[r2SCAN+D3(BJ)-ATM] magnesium cadmium selenide MgCd₄Se₅ (R3m): heat of formation = -0.88 eV per atom
[PBEsol] NbSiC₂ (P6₃mc): heat of formation = 0.13 eV per atom
[PBEsol] sodium thallium indium bromide Na₂TlInBr₄ (P2/m), +3% axial strain along [100] at fixed cross-section (remark: without LO-TO splitting): highest optical phonon frequency at Γ = 143 cm⁻¹
[PBEsol] intermetallic La₄Pt₂Cu₅Ag (Fmm2): average volume per atom = 20.9 Å^3/atom
[r2SCAN] intermetallic Ti₄TaMo₃Al₂ (P4mm): DOS within ~0.2 eV of EF = 0.759 states/eV per atom
[BLYP] intermetallic BaSr₃Hg₄In₄ (Pm): DOS within ~0.4 eV of EF = 0.511 states/eV per atom
[MACE-MPA-0+D3(BJ) (machine-learned potential)] RbNa₂SbO₄ (I-42m), biaxially strained by +2% in the (001) plane: average volume per atom = 17.4 Å^3/atom
[r2SCAN] intermetallic La₃RuBi (R3m): DOS within ~0.4 eV of EF = 0.822 states/eV per atom, max. Γ phonon freq. (computed cell) = 208.4 cm⁻¹
[PBEsol] LaGe₂Al₂ (I4/mmm): bulk resistivity at room temperature = 25.9 micro-ohm cm
[r2SCAN] palladium nickel germanide PdNiGe (P4/nmm): lattice parameter a = 3.611 angstrom, lattice parameter c = 6.210 angstrom, density ρ = 9.752 g/cm³, average nearest-neighbor distance = 2.390 angstrom [measured: a = 3.595, c = 6.272 Å (PbFCl type, X-ray diffraction), density = 9.74 g/cm³ (PbFCl type, X-ray density, X-ray diffraction)]
[r2SCAN+rVV10] D019 WCo₃, biaxially strained by -2% in the (0001) plane: magnetization M = 0.42 Bohr magnetons per atom
[LDA] K2CaH3F (Immm), -0.5% biaxial strain in the (001) plane: E(ε) − E(0) = 0.216 meV per atom, average in-plane stress (σxx + σyy)/2 (tensile > 0) = -0.406 GPa